Simulation summary

Calculations on B2 YZn with PBEsol with the coupling to phonons yield a linear specific heat coefficient of 12.24 mJ/(mol K²). Calculations on LiRaF3 [Pm-3m] with r²SCAN yield an ε∞ of 2.56.